Simulation summary

rutile TiO2 (P42/mnm), Mg on Ti's site next to a vacancy of O, charge +1, spin 1/2, about C1 symmetry, nucleus: Mg with 5 O at 1.95 to 2.02 Å, part of the defect, 2.0 Å from the atom with the most spin; r2SCAN on HSE06 geometries (remark: this charge is never the stable one); CQ(²⁵Mg) 11.1 MHz; site spin magnetisation (Voronoi-cell integration) -0.005 electrons
AlHF* → AlF* + H* on Pt(111); harmonic transition-state theory on rev-vdW-DF2 (remark: this method missed its lab check on barriers; the saddle is mainly another motion than the bond's breaking); log10 of the rate constant of the forward reaction in s⁻¹ at 200 °C 12.0; log10 of the rate constant of the forward reaction in s⁻¹ at 300 °C 12.1; log10 of the rate constant of the forward reaction in s⁻¹ at 400 °C 12.2; lg(k_rev/s⁻¹) at 300 °C, site-normalised, unit coverages -0.1
monoclinic HfO2 (P21/c), Ba on Hf's site next to a vacancy of O, charge 0, on the O site with 3 Hf at 2.04 to 2.14 Å, atom: O with 2 Hf at 1.95 to 2.05 Å and 1 Ba at 2.38 Å, 2.4 Å from the defect; PBEsol ΔSCF on r2SCAN geometries (remark: such values missed their lab check); O 1s core-level shift relative to the same site in the perfect crystal -0.71 eV; O 1s core-level binding energy shift relative to the average over O sites in the perfect crystal -0.94 eV
NbN (Fm-3m), under a constant hydrostatic pressure of 8 GPa, in tension along [111], other stresses relaxed, stress and strain counted from the hydrostatic state; GGA-PBEsol (remark: in r2SCAN the structure is unstable, or nearly so, even before it's strained); tensile Cauchy stress σ at a strain of 12.5% 22.4 GPa; tensile Cauchy stress σ at a strain of 15% 27.6 GPa; tensile Cauchy stress σ at a strain of 17.5% 34.9 GPa; tensile Cauchy stress σ at a strain of 20% 43.0 GPa; tensile Cauchy stress σ at a strain of 22.5% 51.6 GPa; tensile Cauchy stress σ at a strain of 25% 60.4 GPa
zinc-blende InP (F-43m), Tc-for-In substitution (TcIn), net spin 1 μB at charge +1 and 0 μB at charge 0; HSE (remark: such energies were too low in their lab check); photon energy of vertical emission on electron capture at charge +1, if radiative 0.85 eV; E_opt (vertical), electron photoionization to the conduction band from charge 0 1.05 eV; Eem^vert (h⁺ capture, initial q = 0) 0.30 eV; E_abs for hole photoemission to the valence band from q = +1 (vertical) 0.50 eV
monoclinic Ga2O3, Ge–N defect pair (GeGa–NO), charge +1, spin 1/2, on the Ga site with 4 O at a mean 1.84 Å and the O site with 3 Ga at a mean 1.87 Å, about C1 symmetry, nucleus: O with 3 Ga at 1.85 to 1.95 Å, 2.66 Å from the atom with the most spin; r2SCAN on HSE06 geometries; ¹⁷O NQCC 4.90 MHz; site spin magnetisation (Voronoi-cell integration) 0.075 electrons
SiO2(101) (α-cristobalite, single SiOH: 4.9 nm⁻²), N atom (in a molecule with no bond to the surface; bonded to 2 C and Si; accepting an H bond from O) of intact adsorbed SiH3(NMe2), coverage 0.61 per nm²; PBEsol ΔSCF on r2SCAN+rVV10 geometries (remark: its lab check passed, but had no case like this); N 1s core-level binding energy (CLBE, from the surface's pre-adsorption vacuum level, aligned to one measured peak) 404.92 eV
beta-Si3N4, Nb-for-Si substitution (NbSi), charge -1, spin 1, about Cs symmetry, nucleus: N with 2 Si at 1.69 Å and 1 Nb at 2.13 Å, 2.13 Å from the atom with the most spin; HSE; isotropic hyperfine parameter A_iso of ¹⁴N -3.94 MHz; ¹⁴N dipolar HFCC A_dip (A∥ = A_iso + 2A_dip) -0.33 MHz; ¹⁴N NQCC -1.53 MHz; asymmetry parameter η 0.72; site spin magnetisation (Voronoi-cell integration) 0.067 electrons; integrated s spin density inside the atomic PAW sphere -0.003 electrons
CH3CH2I/Ru(0001) precovered with dmbd at a density of 1.3 nm⁻², 1.59 nm² cell, dmbd: 2,3-dimethylbutadiene; optB88-vdW//rev-vdW-DF2 (remark: the same calculation in rev-vdW-DF2 missed its lab check on clean surfaces); surface binding energy of the adsorbate, Eb (negative if bound) -1.29 eV
A-La2O3, Si–Sr defect pair (SiLa–SrLa), charge 0, C1 but nearly Cs symmetry, local vibrational mode: the 3rd highest of 4, mainly a stretch of O-Si; r²SCAN (remark: its lab check passed, but had no case like this); ν_harm 809 cm-1; harmonic LVM frequency ω with ³⁰Si instead of ²⁸Si as the defect Si atom 804 cm-1
MoOCl4(ads) → MoCl4(ads) + O(ads) on MoSi2(112) (tetragonal, Si termination, H precoverage 7.3 nm⁻²), 1.24 nm² cell; harmonic transition-state theory on optB88-vdW//rev-vdW-DF2 (remark: the same calculation in rev-vdW-DF2 missed its lab check on clean surfaces' barriers; the layer rearranges into a higher form than its reference, and a lower one may exist; the barrier may be too high, as the path starts above the reactants' lowest state; the surface itself rearranges; may be too fast, as any rise to the separated fragments isn't counted); log10 of the rate constant of the forward reaction in s⁻¹ at 200 °C 0.0; log10 of the rate constant of the forward reaction in s⁻¹ at 300 °C 2.1; log10 of the rate constant of the forward reaction in s⁻¹ at 400 °C 3.6
4H-SiC, Al–vacancy defect pair (AlSi–VSi), on the hexagonal site of Si and the quasi-cubic site of Si, net spin 3 μB at charge -2 and 2 μB at charge -3; HISS (remark: the spin is unsure; the pair isn't bound at some charges; such barriers missed their lab check, and real ones can be far lower); non-radiative electron-capture barrier by Marcus theory, starting from charge state -2 0.03 eV
a 5-atom Fe cluster on monolayer MoTe2, lowest form found, unreacted with the surface; r2SCAN+rVV10 (remark: this method missed its lab check; an atom lies within the surface; includes the cost of raising sunken adatoms to the surface; rests on an intact structure that is metastable against reacting with the surface); detachment energy of one atom to an isolated adatom 0.01 eV
rutile GeO2 (P42/mnm), Al on Ge's site next to Al on Ge's site, charge -1, spin 1/2, about Cs symmetry, nucleus: Al with 6 O at 1.84 to 2.01 Å, part of the defect, 2.01 Å from the atom with the most spin; r2SCAN on HSE06 geometries; quadrupole coupling constant CQ(²⁷Al) -3.98 MHz; site spin magnetisation (Voronoi-cell integration) -0.007 electrons
V_O defect in the interface region of a-La2O3 on a-SiO2, 2.4 Å into the amorphous La2O3 from interface 1, total charge 0, reaction: the O vacancy + H2 → 2 H on its cations; HSE (remark: one path at one site in one model; the start was held apart, and is no minimum; a lower spin state wasn't relaxed; not checked against measurements); total-energy change from initial to final state -1.74 eV
hydroxylated m-ZrO2(-111) at a bridging OH coverage of 4.5 nm⁻², C atom (bonded to 3 H and N; C-N 1.45 Å) of intact adsorbed Zr(NEtMe)4, coverage 0.75 per nm²; HSE06 ΔSCF on r2SCAN+rVV10 geometries (remark: not checked against measurements; a bond of the surface opens); ΔEB C 1s relative to Zr(NEtMe)4 in the gas phase, C with 3 H and N neighbours, averaged over 4 atoms -0.36 eV
MFM capacitor at V = 0 (film: Pca21 ZrO2 (001), both electrodes: Al (111)), 8 cation planes thick, fcc Al strained to fit the film, abrupt single-domain model, polarization counted from cubic fluorite; self-consistent HSE06 on r2SCAN+rVV10 geometries (remark: not checked against measurements; the electrode is strained by up to 6.5%; a hybrid is unreliable in the metal); through-thickness electric field in the film (positive along P, negative against it) 1.5 MV/cm
MgO(100), initially bare, with O swapped for 2 F at 0.7 nm⁻², recoil ejection of MgF2 from the surface, kick along the outward normal to the group MgF2 as a whole with ligands that it shared with its neighbours, which has 4 Mg-O and 5 F-Mg bonds to the surface and whose Mg lies 1.41 Å below the highest atom, 1.41 nm² cell at 0 K, one trajectory after a recoil of 11.7 eV; r2SCAN molecular dynamics; change in MgF2 height from 0 to 110.67 fs 3.51 Å
non-crystalline In2O3, In atom (bonded to 6 O at 2.14 to 2.32 Å), defect-free, quenched sample 5; HSE06 on r2SCAN geometries (remark: such values missed their lab check, which had only other elements; a learned potential made the glass); ¹¹⁵In C_Q 78 MHz
bixbyite Y2O3, N–H defect pair (N_{O}–H_{i}), charge +1, spin 1/2, about C1 symmetry, nucleus: H with 1 N at 1.04 Å and 3 Y at 2.43 to 2.66 Å, part of the defect, 1.04 Å from the atom with the most spin; r2SCAN on HSE06 geometries (remark: this charge is never the stable one); isotropic hyperfine constant a of the ¹H nucleus -44.7 MHz; T(¹H) (A∥ = A_iso + 2T) 23.6 MHz; site spin magnetisation (Voronoi-cell integration) 0.040 electrons
HfZrO4 (Pc), C on O's site, on the O site with 2 Hf + 2 Zr neighbours at a mean 2.19 Å, and after taking an electron on the O site with 2 Hf + 2 Zr neighbours at a mean 2.19 Å, net spin 0 μB at charge +4 and 1 μB at charge +3, in a metastable form at charge +3; r²SCAN (remark: it has rearranged away from the named sites; from an extrapolated curve; such values missed their lab check); Franck–Condon relaxation energy in charge state +3 after a vertical transition from charge state +4 1.12 eV; Huang–Rhys factor S for relaxation in charge state +3 from the geometry of charge state +4 45
rhombohedral LaAlO3, Si–H defect pair (Si_{Al}–H_{i}), charge 0; r²SCAN; Bader effective charge of an individual O atom at a distance of 1.1 Å from the defect center -1.50 e; Bader effective charge of an individual O atom at a distance of 1.7 Å from the defect center -1.56 e; Bader effective charge of an individual O atom at a distance of 2.2 Å from the defect center -1.56 e; average Bader charge of 2 La atoms 2.4 Å from the defect center 2.08 e; Bader effective charge of an individual O atom at a distance of 2.5 Å from the defect center -1.56 e; Bader effective charge of an individual Al atom at a distance of 2.7 Å from the defect center 2.51 e
TS of the protolysis WBr5(g) + H2O2(g) → W(OOH)Br4(g) + HBr(g), doublet path; ωB97X-D3(BJ); abs(ν_imag) 746 cm-1; q_Hirshfeld (first reactant fragment) 0.01 e; integrated spin density on the atoms of reactant 1 1.00
amorphous Ga-Zn oxide (Ga:Zn = 1:2), O atom (bonded to 4 Zn; to 3 Zn without the defect; 3.85 Å from the defect) at interstitial H (charge -1; as a hydroxyl; nearest metals Ga at 2.3 Å, Ga at 2.5 Å, Ga at 2.5 Å, Zn at 3.0 Å and Zn at 3.5 Å); r²SCAN (remark: such values missed their lab check; a learned potential made the glass; metals trap two of the electrons, and in HSE06 such forms are almost never as stable as charge +1); ¹⁷O quadrupole coupling constant (C_Q) 1.83 MHz; electric field gradient asymmetry parameter 0.46
cyclo[C(CHCH3)CH(O)CHCHCH]_ads → cyclo[C(CHCH2)CH(O)CHCHCH]_ads + H_ads at the rhodium (100) surface; harmonic transition-state theory on r2SCAN+rVV10//rev-vdW-DF2 (remark: the same calculation in rev-vdW-DF2 missed its lab check on barriers); log10 of the rate constant of the forward reaction in s⁻¹ at 200 °C 10.9; log10 of the rate constant of the forward reaction in s⁻¹ at 300 °C 11.2; log10 of the rate constant of the forward reaction in s⁻¹ at 400 °C 11.4; lg(k_rev/s⁻¹) at 300 °C, site-normalised, unit coverages 6.5
non-crystalline In–Ga–Zn oxide with [In]:[Ga]:[Zn] = 2:1:1, Ga atom (bonded to 4 O; 3.84 Å from the defect) at an O vacancy (charge +2; the missing O was bonded to 1 In, 2 Ga and 1 Zn; nearest metals In at 1.9 Å, Ga at 2.2 Å, Zn at 2.2 Å, Ga at 2.3 Å and Zn at 2.9 Å); r²SCAN (remark: such values missed their lab check; a learned potential made the glass); ⁷¹Ga quadrupolar coupling constant C_Q 22.6 MHz; electric field gradient asymmetry parameter 0.80
corundum (Al2O3), Hg-for-Al substitution (HgAl), charge +1, spin 1, about C3 symmetry, nucleus: O with 4 Al at 1.86 to 1.98 Å, 4.74 Å from the atom with the most spin, mean of 3 alike; HSE; ¹⁷O Fermi contact term -2.24 MHz; A_dip(¹⁷O) (A∥ = A_iso + 2A_dip) -2.14 MHz; ¹⁷O NQCC 2.23 MHz; asymmetry parameter η 0.54; site spin magnetisation (Voronoi-cell integration) 0.023 electrons; integrated s spin density inside the atomic PAW sphere 0.001 electrons
CH2OH adsorbed on the (211) face of iridium already covered with 1.6 cyclopentadienyl ligands per square nanometer, 1.82 nm² cell; rev-vdW-DF2 (remark: this method missed its lab check on clean surfaces; an adsorbed state may be short-lived; the clean surface's cell may differ in width); change in adsorption energy relative to the clean surface (positive = weaker binding) 0.16 eV
extra O atom at the dangling bond of a C atom bound to three Si atoms near the interface of SiO2 on the (0001) and (000-1) faces of 4H-SiC, 1.0 Å into the 4H-SiC from interface 2, the C face, (000-1), of 4H-SiC against SiO2; HSE (remark: one site in one model; a lower structure may be missing; the passivant also bonds to other atoms; this method missed its lab check); Et − Ev (0/-1), 4H-SiC 1.75 eV
the gas-phase ligand exchange AlH2Cl + SiH4 → AlH3 + SiH3Cl; ωB97M-V//ωB97X-D3(BJ) (remark: not checked against measurements); enthalpy of reaction at 298 K 76.3 kJ mol⁻¹; ΔG_rxn (100 °C, 1 bar) 76.2 kJ mol⁻¹; ΔG_rxn (200 °C, 1 bar) 76.1 kJ mol⁻¹; ΔG_rxn (300 °C, 1 bar) 76.1 kJ mol⁻¹; ΔG_rxn (400 °C, 1 bar) 76.0 kJ mol⁻¹
Ge (Fd-3m), (111) cleavage through a layer of interstitial H, 3.58 H per nm² or 1 per 2 primitive cells of the plane, neutral cell, cut between atomic planes 2.46 Å apart, with H in the crystal before cleaving; r²SCAN (remark: estimated from the stress that remains); out-of-plane expansion at the sheet 0.45 Å
F on O's site in amorphous In-Ga-Zn oxide (In:Ga:Zn = 2:1:2), at an O site originally bonded to Ga at 1.82 Å, Ga at 1.85 Å, Zn at 1.98 Å; HSE06 (relaxed in HSE06) (remark: a learned potential made the glass; not checked against measurements; one site in one model); Fermi level, counted upwards from the conduction band minimum, at which the ion takes two electrons and parts into a neutral O vacancy and a distant ion (charge +1) 0.78 eV